Relaxed structures from a DFT study of Sb on Al's site at the Al core of the 90° Shockley partial in AlSb (F-43m)

They can include metastable forms and reference structures, such as a clean host or a free molecule. Learned potentials proposed many of the starting structures, and made any amorphous part.

The defect in the dipole's cell (Al287Sb289), relaxed in r2SCAN:
576
Lattice="21.3824 -21.4636 0.0156 23.9224 21.4636 -0.0279 0 0 17.4789" pbc="T T T"
Sb 22.238 -18.341 0.026
Al 24.722 -17.426 0.042
Sb 17.066 -14.75 0.025
Sb 24.624 -14.757 0.019
Al 19.588 -13.851 0.027
Al 27.109 -13.827 0.017
Sb 11.959 -11.188 0.029
Sb 19.56 -11.17 0.019
Sb 27.075 -11.173 0.006
Al 14.496 -10.273 0.005
Al 22.084 -10.276 0.017
Sb 29.577 -7.66 0
Sb 22.123 -7.6 0.015
Al 32.088 -6.836 0.023
Al 9.373 -6.693 0.027
Al 17.096 -6.695 0.008
Al 24.648 -6.701 0.009
Sb 32.118 -4.206 0.02
Sb 39.429 -4.058 0.044
Sb 9.285 -4.003 0.038
Sb 17.231 -4.017 0.004
Sb 24.776 -4.026 0.009
Al 4.17 -3.133 0.03
Al 19.8 -3.126 0.007
Al 27.302 -3.111 -0.001
Sb 34.19 -0.661 0.009
Sb 20.168 -0.465 0.003
Sb 41.56 -0.459 0.022
Al 1.243 0.455 0.028
Sb 8.32 3.143 0.016
Sb 23.039 3.124 0.002
Sb 38.577 3.077 0.028
Sb 15.648 3.263 0.007
Al 25.583 4.029 0.001
Al 41.088 4.028 0.012
Al 18.145 4.091 0.008
Sb 33.335 6.608 0.022
Sb 18.211 6.744 0.009
Sb 25.698 6.707 0.003
Al 20.715 7.626 0.002
Al 28.239 7.585 0.007
Al 35.872 7.557 0.012
Sb 20.729 10.293 0.006
Sb 28.271 10.271 0.004
Al 15.723 11.148 0.022
Al 23.235 11.19 -0.001
Al 30.805 11.156 0.016
Sb 30.774 13.849 0.005
Sb 23.188 13.865 -0.003
Al 18.159 14.741 0.013
Al 25.698 14.754 -0.003
Sb 25.582 17.432 -0.011
Al 20.514 18.335 0.005
Al 34.576 -3.262 0.091
Sb 3.815 -0.456 0.093
Al 38.986 0.391 0.13
Al 8.677 0.475 0.109
Al 33.318 3.884 0.056
Sb 15.682 13.802 0.054
Al 15.114 0.674 0.325
Al 12.76 0.678 1.431
Sb 13.331 -3.899 2.034
Al 13.263 -6.61 2.127
Al 26.437 0.463 2.143
Sb 11.954 3.177 2.08
Al 9.479 7.65 2.135
Sb 18.485 -18.327 2.21
Al 20.986 -17.421 2.214
Sb 20.871 -14.747 2.205
Sb 28.371 -14.717 2.181
Al 15.75 -13.893 2.21
Al 23.377 -13.85 2.205
Sb 15.751 -11.187 2.199
Sb 23.34 -11.178 2.197
Sb 30.835 -11.169 2.171
Al 18.288 -10.28 2.206
Al 25.847 -10.277 2.197
Al 33.36 -10.349 2.188
Al 10.696 -10.249 2.216
Sb 33.345 -7.713 2.187
Sb 18.332 -7.59 2.21
Sb 25.874 -7.609 2.193
Sb 10.711 -7.529 2.208
Al 35.814 -6.761 2.25
Al 20.875 -6.701 2.202
Al 28.385 -6.723 2.184
Sb 28.481 -4.053 2.182
Sb 5.494 -4.005 2.217
Sb 21.009 -4.022 2.209
Al 30.992 -3.177 2.181
Al 15.98 -3.069 2.167
Al 23.556 -3.115 2.193
Al 38.217 -3.057 2.222
Sb 31.323 -0.509 2.166
Sb 37.575 -0.476 2.211
Sb 23.881 -0.447 2.192
Al 19.053 0.45 2.223
Al 42.816 0.467 2.17
Sb 4.604 3.118 2.195
Sb 19.308 3.122 2.193
Sb 26.841 3.125 2.181
Al 37.197 3.876 2.212
Al 21.821 4.031 2.191
Al 29.432 3.982 2.179
Al 7.053 4.092 2.173
Al 14.402 4.166 2.161
Sb 37.139 6.604 2.191
Sb 21.935 6.707 2.188
Sb 29.512 6.676 2.187
Sb 14.464 6.802 2.19
Al 32.075 7.534 2.214
Al 16.978 7.625 2.193
Al 24.452 7.612 2.187
Sb 16.978 10.278 2.199
Sb 24.487 10.291 2.186
Sb 32.097 10.251 2.197
Al 19.474 11.18 2.189
Al 27.009 11.185 2.186
Sb 19.425 13.846 2.186
Sb 26.98 13.869 2.184
Al 21.918 14.749 2.182
Al 29.503 14.771 2.191
Sb 21.8 17.418 2.173
Al 24.286 18.326 2.173
Sb 23.962 21 2.174
Sb 35.784 -4.105 2.299
Al 8.016 -3.058 2.259
Sb 16.556 -0.449 2.261
Al 5.107 0.467 2.265
Sb 34.574 2.972 2.27
Sb 7.708 -0.378 2.428
Al 33.937 0.333 2.429
Sb 12.782 -0.411 3.947
Al 39.066 0.416 4.194
Sb 14.507 -7.524 4.348
Sb 32.094 -4.256 4.343
Al 12.164 -3.008 4.272
Al 30.089 0.434 4.284
Sb 15.567 3.116 4.319
Al 10.742 4.135 4.283
Sb 10.733 6.785 4.3
Sb 22.252 -18.334 4.396
Al 24.742 -17.426 4.396
Sb 17.076 -14.751 4.387
Sb 24.63 -14.757 4.386
Al 19.597 -13.854 4.388
Al 27.125 -13.855 4.38
Sb 11.96 -11.195 4.394
Sb 19.568 -11.175 4.384
Sb 27.08 -11.194 4.376
Al 22.09 -10.281 4.382
Al 29.583 -10.316 4.36
Al 14.485 -10.239 4.372
Sb 29.576 -7.668 4.366
Sb 22.129 -7.606 4.381
Al 32.098 -6.883 4.365
Al 17.071 -6.661 4.392
Al 24.65 -6.704 4.378
Al 9.45 -6.559 4.396
Sb 39.471 -4.061 4.366
Sb 17.169 -3.971 4.402
Sb 24.774 -4.031 4.375
Sb 9.485 -3.82 4.402
Al 4.141 -3.139 4.389
Al 19.762 -3.106 4.39
Al 27.298 -3.13 4.364
Sb 3.787 -0.465 4.383
Sb 27.575 -0.46 4.355
Sb 41.627 -0.454 4.35
Al 15.286 0.432 4.418
Al 1.256 0.463 4.371
Al 22.694 0.461 4.407
Sb 23.047 3.127 4.376
Sb 30.675 3.072 4.387
Sb 38.596 3.087 4.374
Sb 8.252 3.255 4.369
Al 18.072 4.016 4.368
Al 25.59 4.034 4.364
Al 41.103 4.033 4.36
Sb 33.334 6.6 4.42
Sb 18.18 6.688 4.373
Sb 25.709 6.717 4.368
Al 35.874 7.549 4.375
Al 20.687 7.593 4.371
Al 28.25 7.606 4.363
Al 13.23 7.655 4.372
Sb 13.22 10.296 4.375
Sb 20.715 10.264 4.367
Sb 28.295 10.299 4.367
Al 15.731 11.152 4.38
Al 23.22 11.172 4.37
Al 30.833 11.206 4.37
Sb 15.702 13.802 4.39
Sb 23.177 13.847 4.366
Sb 30.84 13.918 4.366
Al 18.178 14.739 4.37
Al 25.685 14.741 4.366
Sb 25.564 17.417 4.36
Al 20.552 18.338 4.359
Al 34.527 -3.307 4.518
Sb 20.139 -0.445 4.466
Al 33.319 3.874 4.452
Al 8.838 0.669 4.714
Sb 34.083 -0.684 5.006
Al 11.2 0.663 5.785
Sb 31.434 -0.658 6.298
Sb 11.93 3.172 6.439
Sb 30.839 -11.171 6.543
Sb 13.317 -3.894 6.543
Al 30.987 -3.28 6.518
Sb 38.014 -0.481 6.456
Al 42.837 0.472 6.527
Al 29.399 4.02 6.542
Al 14.425 4.051 6.514
Sb 14.45 6.714 6.535
Al 9.488 7.641 6.496
Sb 19.434 13.82 6.541
Sb 26.967 13.848 6.549
Al 29.488 14.742 6.543
Sb 21.811 17.419 6.544
Al 24.297 18.332 6.548
Sb 24.002 21.012 6.547
Sb 18.471 -18.328 6.58
Al 20.979 -17.425 6.579
Sb 20.866 -14.75 6.577
Sb 28.372 -14.71 6.578
Al 23.375 -13.854 6.57
Al 15.796 -13.845 6.568
Sb 15.77 -11.153 6.554
Sb 23.337 -11.181 6.569
Al 10.697 -10.251 6.575
Al 18.307 -10.269 6.566
Al 25.848 -10.286 6.562
Al 33.351 -10.314 6.571
Sb 33.344 -7.67 6.574
Sb 18.348 -7.588 6.56
Sb 25.872 -7.618 6.563
Sb 10.709 -7.532 6.574
Al 35.853 -6.831 6.605
Al 20.888 -6.7 6.564
Al 28.386 -6.745 6.554
Al 13.258 -6.606 6.552
Sb 35.827 -4.186 6.644
Sb 28.466 -4.082 6.552
Sb 5.465 -4.042 6.561
Sb 21.023 -4.026 6.56
Al 38.245 -3.165 6.55
Al 7.975 -3.084 6.561
Al 23.568 -3.117 6.561
Al 15.931 -3.038 6.609
Sb 23.92 -0.453 6.576
Al 4.891 0.461 6.608
Al 18.838 0.458 6.636
Al 26.445 0.479 6.554
Sb 4.6 3.133 6.568
Sb 19.28 3.114 6.559
Sb 26.827 3.141 6.556
Al 21.807 4.019 6.556
Al 37.301 4 6.568
Al 7.062 4.099 6.564
Sb 21.927 6.698 6.556
Sb 29.5 6.705 6.556
Sb 37.197 6.692 6.56
Al 16.955 7.598 6.552
Al 24.448 7.599 6.553
Al 32.056 7.573 6.571
Sb 16.97 10.258 6.56
Sb 24.481 10.278 6.554
Sb 32.089 10.278 6.56
Al 19.472 11.156 6.55
Al 27.005 11.166 6.553
Al 21.922 14.746 6.552
Sb 7.373 -0.459 6.661
Sb 34.763 3.062 6.653
Sb 16.224 -0.367 6.776
Al 35.549 0.473 6.896
Sb 11.175 -0.437 8.299
Al 11.806 -3.044 8.631
Al 30.365 0.442 8.595
Al 10.768 4.132 8.623
Al 24.726 -17.416 8.749
Al 14.497 -10.266 8.744
Al 29.609 -10.273 8.727
Sb 14.54 -7.568 8.715
Sb 29.629 -7.611 8.74
Al 17.096 -6.693 8.749
Al 24.656 -6.696 8.748
Sb 32.203 -4.078 8.747
Sb 39.483 -4.119 8.718
Sb 17.231 -4.015 8.741
Sb 24.79 -4.018 8.746
Al 27.323 -3.111 8.733
Sb 27.764 -0.451 8.663
Sb 41.673 -0.466 8.722
Al 39.155 0.431 8.652
Al 22.704 0.462 8.746
Sb 8.328 3.134 8.71
Sb 23.038 3.128 8.746
Sb 30.71 3.104 8.7
Sb 15.651 3.265 8.734
Al 25.582 4.032 8.744
Al 41.108 4.037 8.745
Al 18.145 4.095 8.744
Sb 18.21 6.748 8.741
Sb 25.696 6.71 8.745
Sb 10.726 6.775 8.677
Al 13.237 7.62 8.714
Al 20.713 7.628 8.741
Al 28.238 7.586 8.749
Al 35.877 7.568 8.741
Sb 13.222 10.264 8.723
Sb 20.727 10.294 8.743
Sb 28.269 10.272 8.744
Al 23.234 11.186 8.74
Al 30.803 11.16 8.749
Sb 23.187 13.86 8.74
Sb 30.772 13.851 8.737
Al 18.19 14.687 8.727
Al 25.697 14.75 8.737
Sb 25.581 17.427 8.736
Al 20.553 18.316 8.73
Sb 22.242 -18.334 8.769
Sb 17.071 -14.744 8.76
Sb 24.635 -14.745 8.758
Al 19.595 -13.847 8.761
Al 27.125 -13.818 8.75
Sb 11.961 -11.18 8.765
Sb 19.564 -11.165 8.757
Sb 27.099 -11.156 8.751
Al 22.089 -10.272 8.752
Sb 22.13 -7.594 8.754
Al 9.372 -6.689 8.761
Al 32.144 -6.748 8.753
Sb 9.287 -4.001 8.754
Al 4.168 -3.139 8.757
Al 19.799 -3.122 8.75
Sb 3.787 -0.467 8.832
Sb 20.169 -0.461 8.752
Al 1.239 0.461 8.796
Al 8.705 0.465 8.753
Sb 38.594 3.082 8.76
Al 33.324 3.937 8.778
Sb 33.334 6.645 8.752
Al 15.732 11.125 8.75
Sb 15.703 13.775 8.777
Al 34.733 -3.289 8.882
Al 15.124 0.679 9.06
Sb 35.283 -0.677 9.336
Al 12.753 0.686 10.123
Sb 37.865 -0.66 10.714
Sb 13.331 -3.894 10.764
Sb 11.963 3.185 10.781
Al 7.04 4.068 10.832
Sb 20.869 -14.742 10.944
Sb 28.376 -14.734 10.927
Al 15.753 -13.891 10.945
Al 23.375 -13.841 10.936
Sb 15.752 -11.185 10.936
Sb 23.345 -11.17 10.934
Sb 30.83 -11.174 10.91
Al 18.29 -10.279 10.944
Al 25.854 -10.269 10.933
Al 33.352 -10.349 10.919
Sb 33.336 -7.708 10.926
Sb 18.336 -7.588 10.948
Sb 25.888 -7.6 10.93
Sb 10.713 -7.526 10.942
Al 20.88 -6.698 10.94
Al 28.402 -6.709 10.921
Al 13.266 -6.607 10.867
Sb 21.02 -4.018 10.945
Sb 28.508 -4.036 10.919
Al 38.265 -3.299 10.925
Al 31.027 -3.167 10.932
Al 15.983 -3.074 10.907
Al 23.57 -3.109 10.93
Sb 31.338 -0.493 10.856
Sb 23.938 -0.444 10.923
Al 26.519 0.456 10.879
Al 42.791 0.473 10.93
Sb 4.58 3.142 10.935
Sb 19.306 3.126 10.932
Sb 26.854 3.124 10.916
Al 37.184 3.886 10.932
Al 21.82 4.036 10.935
Al 29.443 3.973 10.926
Al 14.414 4.168 10.887
Sb 37.138 6.611 10.923
Sb 21.931 6.712 10.93
Sb 29.517 6.671 10.924
Sb 14.466 6.802 10.922
Al 9.482 7.644 10.856
Al 16.982 7.621 10.93
Al 24.451 7.612 10.931
Sb 16.981 10.27 10.939
Sb 24.485 10.292 10.93
Sb 32.095 10.265 10.933
Al 19.477 11.173 10.931
Al 27.009 11.182 10.929
Sb 19.426 13.838 10.934
Sb 26.976 13.868 10.928
Al 21.919 14.743 10.927
Al 29.502 14.76 10.928
Sb 21.796 17.414 10.924
Al 24.281 18.324 10.918
Sb 23.933 20.998 10.931
Sb 18.484 -18.322 10.952
Al 20.988 -17.414 10.952
Al 10.698 -10.247 10.954
Al 35.841 -6.878 11.002
Sb 5.482 -4.009 10.957
Al 8.027 -3.13 10.991
Sb 16.551 -0.452 11.003
Sb 7.591 -0.428 11.031
Al 4.988 0.496 11.013
Al 19.05 0.454 10.969
Sb 34.54 3.045 11.008
Al 32.07 7.553 10.952
Sb 35.816 -4.242 11.083
Al 33.823 0.447 11.221
Sb 12.772 -0.421 12.662
Al 12.179 -3.028 13.015
Sb 41.49 -0.46 13.05
Al 10.812 4.157 12.979
Sb 10.73 6.798 13.038
Sb 22.243 -18.331 13.14
Al 24.724 -17.4 13.135
Sb 17.064 -14.761 13.126
Sb 24.62 -14.74 13.126
Al 19.588 -13.859 13.127
Al 27.12 -13.855 13.116
Sb 11.964 -11.19 13.131
Sb 19.564 -11.179 13.122
Sb 27.082 -11.193 13.115
Al 22.088 -10.282 13.12
Al 29.585 -10.31 13.1
Al 14.489 -10.238 13.112
Sb 29.58 -7.659 13.108
Sb 22.133 -7.606 13.117
Sb 14.512 -7.523 13.086
Al 32.099 -6.858 13.108
Al 17.076 -6.662 13.131
Al 24.654 -6.698 13.113
Al 9.452 -6.581 13.135
Sb 32.112 -4.225 13.103
Sb 17.177 -3.972 13.14
Sb 24.79 -4.025 13.109
Sb 9.496 -3.827 13.141
Al 4.133 -3.151 13.134
Al 19.771 -3.105 13.126
Al 27.316 -3.118 13.106
Sb 3.738 -0.477 13.138
Sb 27.658 -0.454 13.103
Al 30.217 0.398 13.101
Al 38.89 0.436 13.05
Al 1.203 0.462 13.134
Al 22.719 0.458 13.132
Sb 15.565 3.119 13.053
Sb 23.054 3.126 13.112
Sb 30.688 3.067 13.135
Sb 38.555 3.104 13.108
Sb 8.264 3.387 13.118
Al 18.076 4.02 13.11
Al 25.6 4.027 13.105
Al 41.092 4.02 13.099
Sb 18.178 6.691 13.116
Sb 25.714 6.711 13.107
Al 20.686 7.598 13.116
Al 28.256 7.597 13.107
Al 35.877 7.556 13.116
Al 13.238 7.654 13.103
Sb 13.214 10.293 13.107
Sb 20.71 10.271 13.118
Sb 28.297 10.293 13.107
Al 15.736 11.117 13.132
Al 23.218 11.174 13.115
Al 30.834 11.2 13.115
Sb 23.171 13.85 13.116
Sb 30.838 13.915 13.107
Al 18.177 14.711 13.128
Al 25.68 14.74 13.111
Sb 25.552 17.417 13.108
Al 20.531 18.336 13.102
Sb 39.462 -4.088 13.161
Al 34.562 -3.292 13.239
Sb 20.156 -0.444 13.198
Al 15.293 0.438 13.159
Al 33.301 3.931 13.207
Sb 33.328 6.639 13.159
Sb 15.708 13.758 13.165
Sb 8.903 0.643 13.389
Sb 34.143 -0.677 13.587
Al 11.506 0.675 14.687
Sb 31.496 -0.649 15.206
Sb 11.921 3.239 15.194
Al 9.488 7.634 15.246
Sb 18.45 -18.335 15.321
Al 20.963 -17.432 15.323
Sb 20.853 -14.755 15.318
Sb 28.368 -14.71 15.314
Al 23.362 -13.855 15.318
Al 15.795 -13.845 15.313
Sb 15.771 -11.154 15.293
Sb 23.33 -11.182 15.309
Sb 30.832 -11.18 15.282
Al 10.699 -10.256 15.318
Al 18.307 -10.271 15.306
Al 25.84 -10.285 15.297
Al 33.345 -10.325 15.306
Sb 33.325 -7.686 15.312
Sb 18.35 -7.59 15.299
Sb 25.866 -7.617 15.299
Sb 10.711 -7.536 15.318
Al 20.891 -6.702 15.301
Al 28.378 -6.737 15.294
Al 13.262 -6.617 15.292
Sb 28.464 -4.073 15.297
Sb 5.465 -4.038 15.307
Sb 21.028 -4.028 15.295
Sb 13.327 -3.901 15.284
Al 30.989 -3.267 15.295
Al 38.191 -3.174 15.331
Al 7.995 -3.134 15.302
Al 23.574 -3.119 15.295
Al 15.943 -3.039 15.348
Sb 23.933 -0.456 15.303
Sb 37.926 -0.496 15.318
Al 4.847 0.493 15.326
Al 26.462 0.469 15.288
Al 42.707 0.451 15.28
Sb 19.281 3.114 15.299
Sb 26.835 3.133 15.297
Sb 4.58 3.153 15.306
Al 21.811 4.018 15.292
Al 29.41 4.004 15.3
Al 37.276 4.009 15.33
Al 14.459 4.063 15.258
Sb 14.448 6.723 15.277
Sb 21.929 6.697 15.295
Sb 29.504 6.693 15.299
Sb 37.196 6.699 15.302
Al 16.961 7.596 15.302
Al 24.452 7.597 15.292
Al 32.057 7.57 15.331
Sb 16.969 10.254 15.32
Sb 24.484 10.278 15.294
Sb 32.09 10.276 15.307
Al 19.466 11.167 15.304
Al 27.009 11.166 15.292
Sb 19.419 13.835 15.316
Sb 26.97 13.851 15.289
Al 29.494 14.738 15.29
Al 21.909 14.757 15.298
Sb 21.785 17.433 15.297
Al 24.275 18.338 15.293
Sb 23.913 21.013 15.29
Al 35.829 -6.834 15.352
Sb 35.778 -4.196 15.397
Al 18.844 0.458 15.367
Sb 34.746 3.088 15.366
Al 7.037 4.101 15.38
Sb 7.343 -0.477 15.465
Sb 16.224 -0.365 15.515
Al 35.46 0.487 15.522
Sb 11.142 -0.459 17.088
Al 11.813 -3.079 17.374
Sb 27.692 -0.452 17.447
Al 30.289 0.399 17.388
Al 10.758 4.139 17.42
Sb 10.725 6.781 17.428
Al 29.584 -10.309 17.469
Sb 14.541 -7.575 17.456
Al 22.7 0.459 17.469
Sb 30.697 3.07 17.462
Al 13.238 7.622 17.464
Sb 13.22 10.266 17.463
